Computed values

With a mean-field microkinetic model on RPBE//rev-vdW-DF2 (worse than guessing on published processes), we obtain for [RhCl(CO)₂]2 + O₂ + H₂ thermal ALD of Rh on an Rh(211) substrate, reactants dosed in the order listed (doses: 10 Pa for 2 s then 100 Pa for 10 s then 100 Pa for 10 s, with 5 s purges) (remark: this model missed its lab check; every site acts as a step edge in the model; the model has no sink for the precursor's carbon, so any that stays limits growth; unlimited, CVD-like growth from an endless supply of gas) a net Rh deposition per ALD cycle at 200 °C of 15 atoms/nm² and a net Rh deposition per ALD cycle at 300 °C of 1100 atoms/nm².